Computed values

crystal, symmetry, system, method, remark, result
trigonal Zr₂HfSe₃Te₃, P3m1, "substitutional S impurity at the Te site (STe) (site 3 of 3), 1/12 substitution", DFT (r2SCAN), -, electronic density of states near the Fermi level (within about 0.4 eV) 0.190 states/eV per atom
tetragonal Ti₁₇CuAg₉ intermetallic, I4mm, -, DFT-PBEsol, -, electronic density of states near the Fermi level (within about 0.4 eV) 0.821 states/eV per atom
LaGaBi2, P6/mmm, -, r2SCAN-L, -, electronic density of states near the Fermi level (within about 0.4 eV) 0.307 states/eV per atom
NbW3Pt2Al6, R3m, -, vdW-DF3-opt2, -, electronic density of states near the Fermi level (within about 0.4 eV) 0.369 states/eV per atom; enthalpy of mixing ΔH_mix from the R-3m end members W₂PtAl₃ and Nb₂PtAl₃ -16.99 meV/atom
Ta9Pd25Si2, Cm, close pair, DFT (r2SCAN), -, electronic density of states near the Fermi level (within about 0.4 eV) 0.459 states/eV per atom
tetragonal Mg₄GaSn₃ intermetallic, P4/mmm, -, DFT (r2SCAN), doubtful, electronic density of states near the Fermi level (within about 0.4 eV) 0.412 states/eV per atom
CV2, P-3m1, "Au substituting for V, 1 in 18", hybrid DFT (HSE06), -, electronic density of states near the Fermi level (within about 0.4 eV) 0.319 states/eV per atom
TiCoPtAl, I-4m2, "Ta substituting for Ti, 1 in 8", r2SCAN+SOC, "doubtful: the average over energy may be far from the value at the Fermi level itself, and can even change the other way", electronic density of states near the Fermi level (within about 0.4 eV) 0.669 states/eV per atom
hexagonal Sc₂HfB₆ (scandium hafnium boride), P6/mmm, -, r2SCAN+SOC, -, electronic density of states near the Fermi level (within about 0.4 eV) 0.232 states/eV per atom
hexagonal TiCrIr₆ intermetallic, P-6m2, "substitutional Au impurity at the Ir site (AuIr) (site 2 of 2), 1/18 substitution", v2-sregTM, -, electronic density of states near the Fermi level (within about 0.4 eV) 0.633 states/eV per atom
rhombohedral SrMgPdAg intermetallic, R3m, -, DFT (r2SCAN), -, electronic density of states near the Fermi level (within about 0.4 eV) 0.363 states/eV per atom
monoclinic TaRb₂F₂Br₄, C2/m, "substitutional Te impurity at the Br site (TeBr) (site 2 of 2), 1/16 substitution", DFT (r2SCAN), -, electronic density of states near the Fermi level (within about 0.4 eV) 0.256 states/eV per atom
monoclinic Fe₂YLaCSi₂, Cm, -, DFT-PBEsol, -, electronic density of states near the Fermi level (within about 0.4 eV) 0.520 states/eV per atom; VRH shear modulus G 68.33 GPa; E_VRH 170.9 GPa; highest Γ-point phonon frequency of the simulation cell 836.7 cm^-1; enthalpy of mixing ΔH_mix from the C2/m end members Y₂Fe₂CSi₂ and La₂Fe₂CSi₂ 24.41 meV/atom; Poisson's ratio (Voigt–Reuss–Hill average) 0.251
tetragonal Co₂PtNi intermetallic, I4/mmm, -, DFT (r2SCAN), -, electronic density of states near the Fermi level (within about 0.4 eV) 0.806 states/eV per atom; spin polarization around the Fermi energy -65.45 %; largest on-site spin moment 2.083 Bohr magnetons
cubic La₃ScO (lanthanum scandium oxide), Pm-3m, -, DFT (LDA), -, electronic density of states near the Fermi level (within about 0.4 eV) 0.965 states/eV per atom
cubic Mg₂YAu intermetallic, F-43m, "neutral Mg antisite on the Y site (MgY), 32 atoms per supercell", DFT-PBEsol, -, electronic density of states near the Fermi level (within about 0.4 eV) 0.513 states/eV per atom
L11 AgPd, R-3m, "neutral vacancy on the Pd sublattice (VPd), 32 atoms per supercell", HISS, -, electronic density of states near the Fermi level (within about 0.4 eV) 0.257 states/eV per atom
orthorhombic Ir₂SnPb intermetallic, Amm2, -, DFT (r2SCAN), -, electronic density of states near the Fermi level (within about 0.4 eV) 0.438 states/eV per atom; enthalpy of mixing ΔH_mix from the P63/mmc end members IrSn and IrPb 5.070 meV/atom
orthorhombic RhPt₂Zn intermetallic, Cmmm, -, DFT-PBEsol, -, electronic density of states near the Fermi level (within about 0.4 eV) 0.745 states/eV per atom
tetragonal Ca₂MgPd₃Sb₄ (calcium magnesium palladium antimonide), P-4m2, "neutral Sb interstitial (Sbᵢ), 30 atoms per supercell", r2SCAN+D3(BJ)+SOC, -, electronic density of states near the Fermi level (within about 0.4 eV) 0.332 states/eV per atom
monoclinic Y₆PAs₅, C2/m, "neutral vacancy on the As sublattice (VAs) (site 3 of 3), 36 atoms per supercell", hybrid DFT (HSE06), -, electronic density of states near the Fermi level (within about 0.4 eV) 0.137 states/eV per atom
orthorhombic Nb₅B₂As, Fmmm, "neutral N interstitial defect (Nᵢ), 32 atoms per supercell", BEEF-vdW, -, electronic density of states near the Fermi level (within about 0.4 eV) 0.347 states/eV per atom
monoclinic TaZr₃Se₇Te, Cm, "neutral Zr interstitial (Zrᵢ), 36 atoms per supercell", DFT (r2SCAN), -, electronic density of states near the Fermi level (within about 0.4 eV) 0.310 states/eV per atom
Cu3Au-type Mn₃Ge, -, "substitutional Cd impurity at the Mn site (CdMn), 1/24 substitution", hybrid DFT (HSE06), -, electronic density of states near the Fermi level (within about 0.4 eV) 0.524 states/eV per atom; spin polarization around the Fermi energy -54.70 %; net magnetic moment of the simulation cell (spin only) 87.46 Bohr magnetons; largest on-site spin moment 3.975 Bohr magnetons